Simulation summary

hydrogen-passivated Si(100)-2×1 surface with one hydrogen atom on each dimer atom, etch step (*Si)2(*SiH)SiF + HF(g) → (*Si)(*SiH)SiF2 + *SiH (HF breaking the Si-Si back bond; biaxially strained by +2%), lateral cell size: 1.23 nm² by transition-state theory on HSE06-D3(BJ)//r2SCAN+rVV10 (remark: r2SCAN+rVV10 missed its lab check on barriers) → log10 of the elementary-step rate per free surface site in s⁻¹ from the gas at p = 1 Torr and T = 25 °C -18.5, log10 of the elementary-step rate per free surface site in s⁻¹ from the gas at p = 1 Torr and T = 250 °C -9.3, log10 of the elementary-step rate per free surface site in s⁻¹ from the gas at p = 1 Torr and T = 600 °C -4.3, log10 of the elementary-step rate constant in s⁻¹ from the adsorbed state at T = 25 °C -14.2, log10 of the elementary-step rate constant in s⁻¹ from the adsorbed state at T = 250 °C -2.9, log10 of the elementary-step rate constant in s⁻¹ from the adsorbed state at T = 600 °C 3.1